First-principles data

trigonal MgSiN2 (magnesium silicon nitride) in P3m1, at the lattice parameters of MgGeN2 by MACE-MPA-0 (machine-learned potential) => lowest optical-branch frequency at the BZ center (negative for an imaginary mode) 206.3 cm^-1
cubic CoGe (cobalt monogermanide) in P213, at the lattice parameters of CoSi by PET-OMat-S (machine-learned potential) => lowest optical-branch frequency at the BZ center (negative for an imaginary mode) 163.4 cm^-1
NbW in Cmmm, on the lattice of VW by SevenNet-l3i5 (machine-learned potential) => lowest optical-branch frequency at the BZ center (negative for an imaginary mode) 127.7 cm^-1
orthorhombic Hf2Zr3Ti3Si8 in Pmm2 by PET-MAD-S 1.6 (machine-learned potential) => lowest optical-branch frequency at the BZ center (negative for an imaginary mode) -95.66 cm^-1